DFT results

Within PBE, Ag2Ga in P-62m (+0.5% (0001) biaxial strain) is found to have a strain-induced change in total energy of 0.368 meV per atom and an average in-plane normal stress (+ tensile, − compressive) of 0.803 GPa. 1T-RhTe2 ((0001) biaxial strain, ε∥ = +2.4%, ε⊥ = 0) was studied in PET-MAD-S 1.6 (machine-learned potential), where its strain-induced change in total energy equals 7.920 meV per atom and its average in-plane normal stress (+ tensile, − compressive) equals 1.951 GPa. GeO4Si in Cmmm (+1% [100] uniaxial strain) was studied in PBEsol, where its strain-induced change in total energy equals 1.143 meV per atom and its longitudinal stress in uniaxial tension (+) or compression (−) equals 4.709 GPa. CO2Ti2 in I-4m2 (+2% [100] uniaxial strain) was studied in PET-MAD-S 1.6 (machine-learned potential), where its strain-induced change in total energy equals 2.689 meV per atom and its longitudinal stress in uniaxial tension (+) or compression (−) equals 3.332 GPa. Within LDA, ZrPtS4 in P2/m (+3% uniaxial strain along [010]) (remark: doubtful: it includes the strain energy of another functional's geometry) is found to have a strain-induced change in total energy of 11.87 meV per atom. MgO2Zn in P3m1 (+0.75% (11-20) biaxial strain) was studied in PET-MAD-S 1.6 (machine-learned potential), where its strain-induced change in total energy equals 0.742 meV per atom and its average in-plane normal stress (+ tensile, − compressive) equals 1.359 GPa. Within PBEsol, a sheet of PbTiCl3I3 (-1.6% biaxial strain in its plane) is found to have a strain-induced change in total energy of 2.182 meV per atom and a mean in-plane 2D stress (positive = tensile) of -0.255 N/m. Within MEAM (force field), β-CuPd ((001) biaxial strain, ε∥ = +2%, ε⊥ = 0) is found to have a strain-induced change in total energy of 10.15 meV per atom and an average in-plane normal stress (+ tensile, − compressive) of 6.067 GPa. Within PET-OMat-S (machine-learned potential), B1 NSc (-1.5% (001) biaxial strain) is found to have a strain-induced change in total energy of 7.267 meV per atom and an average in-plane normal stress (+ tensile, − compressive) of -6.962 GPa. O10SbTa3 in Pm (+2.25% [010] uniaxial strain) was studied in PET-OMat-S+D3(BJ) (machine-learned potential), where its strain-induced change in total energy equals 12.94 meV per atom and its longitudinal stress in uniaxial tension (+) or compression (−) equals 13.23 GPa. Within PET-OMat-S+D3(BJ) (machine-learned potential), AlGa3O8Zn2 in R-3m (+0.75% (0001) biaxial strain) is found to have a strain-induced change in total energy of 1.354 meV per atom and an average in-plane normal stress (+ tensile, − compressive) of 2.750 GPa. Cd2PI in R3m (+0.75% biaxial strain in the (0001) plane) was studied in PBE+D3(BJ), where its strain-induced change in total energy equals 1.124 meV per atom and its average in-plane normal stress (+ tensile, − compressive) equals 0.731 GPa.